## SrB2Cl8 [No. 15]
r²SCAN+rVV10 results
avg. Bader vol. (Sr): 18.5 Å3
avg. Bader vol. (B): 2.5 Å3
avg. Bader vol. (Cl): 30.6 Å3

## C7H6N6O2 [No. 2]
r²SCAN+rVV10 results
avg. Bader vol. (C): 9.6 Å3
avg. Bader vol. (H): 4.7 Å3
avg. Bader vol. (O): 15.8 Å3
avg. Bader vol. (N): 12.2 Å3

## Zr2PdAu [Pmc21]
r2SCAN results
avg. Bader vol. (Zr): 14.9 Å3
avg. Bader vol. (Pd): 23.4 Å3
avg. Bader vol. (Au): 25.7 Å3

## GaLiCl3 [No. 62]
r2SCAN results
avg. Bader vol. (Li): 4.0 Å3
avg. Bader vol. (Ga): 14.1 Å3
avg. Bader vol. (Cl): 31.2 Å3

## Zn23Dy6 [No. 225]
r2SCAN results
avg. Bader vol. (Dy): 18.8 Å3
avg. Bader vol. (Zn): 16.3 Å3

## Pd2CoS2 [No. 72]
r2SCAN results
avg. Bader vol. (Co): 9.5 Å3
avg. Bader vol. (Pd): 15.2 Å3
avg. Bader vol. (S): 15.8 Å3

## GdIr2Si2 [P4/nmm]
r2SCAN results
avg. Bader vol. (Gd): 16.1 Å3
avg. Bader vol. (Ir): 23.3 Å3
avg. Bader vol. (Si): 10.6 Å3

## VMnAgCl6 [No. 163]
r²SCAN+U results
avg. Bader vol. (Ag): 19.8 Å3
avg. Bader vol. (Mn): 11.3 Å3
avg. Bader vol. (V): 9.4 Å3
avg. Bader vol. (Cl): 27.6 Å3

## RbGaN4H8 [No. 85]
r²SCAN+rVV10 results
avg. Bader vol. (Rb): 26.2 Å3
avg. Bader vol. (Ga): 10.0 Å3
avg. Bader vol. (N): 16.8 Å3
avg. Bader vol. (H): 3.4 Å3

## Sr3AgGa3 [C2/m]
r2SCAN results
avg. Bader vol. (Sr): 22.3 Å3
avg. Bader vol. (Ag): 29.7 Å3
avg. Bader vol. (Ga): 34.6 Å3

## PdP3 [No. 204]
r2SCAN results
avg. Bader vol. (Pd): 16.7 Å3
avg. Bader vol. (P): 17.0 Å3

## In13Ba7 [No. 164]
r2SCAN results
avg. Bader vol. (Ba): 30.4 Å3
avg. Bader vol. (In): 33.4 Å3

## AuPt3B [No. 12]
r2SCAN results
avg. Bader vol. (Pt): 16.5 Å3
avg. Bader vol. (Au): 17.6 Å3
avg. Bader vol. (B): 5.7 Å3

## CeAgNaCl6 [No. 163]
r²SCAN+rVV10 results
avg. Bader vol. (Na): 9.2 Å3
avg. Bader vol. (Ag): 18.7 Å3
avg. Bader vol. (Ce): 17.6 Å3
avg. Bader vol. (Cl): 31.9 Å3

## Ac2PH2Br [P-3m1]
r2SCAN results
avg. Bader vol. (Ac): 24.8 Å3
avg. Bader vol. (P): 31.4 Å3
avg. Bader vol. (H): 10.2 Å3
avg. Bader vol. (Br): 34.0 Å3

## MnSn3P4O16 [No. 6]
r²SCAN+U results
avg. Bader vol. (Mn): 10.9 Å3
avg. Bader vol. (Sn): 13.1 Å3
avg. Bader vol. (P): 2.8 Å3
avg. Bader vol. (O): 15.7 Å3